Calculated properties

crystal & symmetry & method & result \\
\hline
cubic Mo₄TaHf & F4̄3m & GGA-PBE & density ρ 11.68 g/cm3; cohesive energy (E_coh) 6.71 eV/atom; N(EF) 0.60 per eV per atom \\
NaCl-type lutetium monosulfide & - & r²SCAN & shear modulus G 50 GPa; Young's modulus (Y) 131 GPa \\
cubic VMnSr₂O₆ & Fm3̄m & PBE+U & density ρ 5.24 g/cm3; N(EF) 0.12 per eV per atom \\
rhombohedral SnP₇ & R3̄ & r²SCAN & formation enthalpy 0.03 eV/atom \\
orthorhombic BiAuK₂ & Cmcm & HSE & theoretical direct gap Eg^dir 1.55 eV; density ρ 5.54 g/cm3 \\
monoclinic PtK₂SbAs & P2₁ & r²SCAN & density ρ 6.05 g/cm3; decomposition energy (negative if stable) 51 meV/atom; cohesive energy (E_coh) 3.13 eV/atom \\
La2Cu2Tl & P4/mbm & GGA-PBE & formation enthalpy -0.29 eV/atom \\
tetragonal NbTi₂N₂ & I4/mmm & r²SCAN & atomic volume 11.5 A^3/atom \\